According to HSE06, manganese at the gallium position next to the beryllium interstitial in GaN (charge +2, spin 2, about Cs symmetry, nucleus: Ga with 4 N at 1.94 to 1.95 Å, 3.18 Å from the atom with the most spin, mean of 2 alike) (remark: the isotropic part lacks core polarization) has a ⁶⁹Ga A-tensor eigenvalue of least magnitude of 12.6 MHz, a gallium-69 hyperfine parameter along the principal axis of second-strongest coupling of 13.4 MHz and a ⁶⁹Ga A-tensor eigenvalue of largest magnitude of 16.1 MHz.